compound  space group  case  theory  result
KNbSe2  P63/mmc  -  r2SCAN+rVV10  density 5.32 g/cm^3; energy relative to competing phases 6 meV/atom; E_coh 4.46 eV/atom
Li5ScS4  R-3m  no spin  DFT (r2SCAN)  density 2.04 g/cm^3; E_coh 4.02 eV/atom
ZnOs2La2  C2/c  -  DFT (r2SCAN)  density 10.78 g/cm^3; E_coh 5.25 eV/atom; D(E_F) 0.78 per eV per atom
LuMoO5H  P212121  -  DFT (r2SCAN)  density 5.02 g/cm^3; energy relative to competing phases 49 meV/atom; E_coh 5.83 eV/atom
CrPdRbF6  Pnma  -  r2SCAN+U  density 4.35 g/cm^3; energy relative to competing phases -1 meV/atom
WSnBaO6  P6322  -  DFT (r2SCAN)  density 6.28 g/cm^3; energy relative to competing phases 109 meV/atom; E_coh 5.80 eV/atom
Rh6BaSb4  P-6m2  -  DFT (r2SCAN)  density 9.95 g/cm^3; E_coh 4.64 eV/atom; D(E_F) 0.55 per eV per atom
scandium thiophosphate  P-1  -  r2SCAN+rVV10  density 2.57 g/cm^3; energy relative to competing phases -49 meV/atom; E_coh 4.44 eV/atom